First-principles data

gaseous Nb(NMe2)4, name: tetrakis(dimethylamido)niobium
functional: ωB97M-V//ωB97X-D3(BJ)
change in the cation's energy on relaxing from the neutral's geometry: -0.83 eV

gaseous IrCl2(OH), name: dichloro(hydroxo)iridium
functional: ωB97M-V//ωB97X-D3(BJ)
remark: a ground state's spin is unsure
change in the cation's energy on relaxing from the neutral's geometry: -0.20 eV
change in the anion's energy on relaxing from the neutral's geometry: -0.93 eV

gaseous CF2Br2, name: dibromodifluoromethane
functional: ωB97M-V//ωB97X-D3(BJ)
change in the cation's energy on relaxing from the neutral's geometry: -0.44 eV

gaseous SiF2(NEtMe), name: (ethylmethylamido)difluorosilicon
functional: ωB97M-V//ωB97X-D3(BJ)
change in the cation's energy on relaxing from the neutral's geometry: -1.22 eV
change in the anion's energy on relaxing from the neutral's geometry: -0.85 eV